Calculated properties

When a surface Ni atom (bonded to H and 5 Si, and to Si of the adsorbate; 0.2 Å above the adsorbate-free surface's top heavy atom) beside intact adsorbed SiH3(NMe2) on bare Pnma-NiSi(010) (shortest cell edge along b) (adsorbed at an areal density of 0.89/nm²) is calculated with PBEsol ΔSCF on r2SCAN+rVV10 geometries (remark: its lab check passed, but had no case like this; the thin slab distorts; the surface is metastable, as it has a lower form; its calibration, in a metal, may not carry over), the Ni 2p3/2 core-level binding energy (CLBE, Fermi-level reference, aligned to one measured peak) is 853.27 eV.